Task: estimate the r2SCAN result for La2WO6 (P212121, #19) (remark: signs depend on the cell's orientation).
Answer: piezoelectric coefficient e14 0.03 C m⁻², piezoelectric coefficient e25 0.66 C m⁻² and piezoelectric coefficient e36 -0.26 C m⁻²

Q: What does r2SCAN give for AgZnPS4 (Pna21, #33) (remark: signs depend on the cell's orientation)?
A: The piezoelectric coefficient e15 is -0.10 C m⁻², the piezoelectric coefficient e24 is -0.14 C m⁻², the piezoelectric coefficient e31 is -0.13 C m⁻², the piezoelectric coefficient e32 is -0.13 C m⁻² and the piezoelectric coefficient e33 is 0.18 C m⁻².

Task: estimate the r2SCAN result for InAl3N4 (Cm) (remark: signs depend on the cell's orientation).
Answer: piezoelectric coefficient e11 0.46 C m⁻², piezoelectric coefficient e12 -0.37 C m⁻², piezoelectric coefficient e13 -0.11 C m⁻², piezoelectric coefficient e15 0.80 C m⁻², piezoelectric coefficient e24 -0.45 C m⁻² and piezoelectric coefficient e26 -0.19 C m⁻²

Task: estimate the r2SCAN result for GaAl2N3 (Cm, #8) (remark: signs depend on the cell's orientation).
Answer: piezoelectric coefficient e11 0.57 C m⁻², piezoelectric coefficient e12 -0.45 C m⁻², piezoelectric coefficient e13 -0.01 C m⁻², piezoelectric coefficient e15 -0.71 C m⁻², piezoelectric coefficient e24 0.18 C m⁻² and piezoelectric coefficient e26 -0.26 C m⁻²

Q: What does PBEsol+U give for Nb3O5 (Cc, #9) (remark: signs depend on the cell's orientation)?
A: The piezoelectric coefficient e11 is 0.30 C m⁻², the piezoelectric coefficient e12 is 0.01 C m⁻², the piezoelectric coefficient e13 is 0.27 C m⁻², the piezoelectric coefficient e15 is 0.32 C m⁻², the piezoelectric coefficient e24 is 0.31 C m⁻² and the piezoelectric coefficient e26 is -0.19 C m⁻².

Task: estimate the r2SCAN+rVV10 and r2SCAN result for Hg3Te2Br2 (I213) (remark: signs depend on the cell's orientation).
Answer: piezoelectric coefficient e14 -0.29 C m⁻²

Q: What does r2SCAN+rVV10 and r2SCAN give for Sr2MgAs2 (Cmc21, #36) (remark: signs depend on the cell's orientation)?
A: The piezoelectric coefficient e15 is -0.02 C m⁻², the piezoelectric coefficient e24 is -0.31 C m⁻², the piezoelectric coefficient e31 is 0.08 C m⁻², the piezoelectric coefficient e32 is -0.38 C m⁻² and the piezoelectric coefficient e33 is 0.43 C m⁻².

Task: estimate the r2SCAN result for CaGe(SO4)3 (R3c) (remark: signs depend on the cell's orientation).
Answer: piezoelectric coefficient e15 0.00 C m⁻², piezoelectric coefficient e22 0.05 C m⁻², piezoelectric coefficient e31 0.14 C m⁻² and piezoelectric coefficient e33 0.25 C m⁻²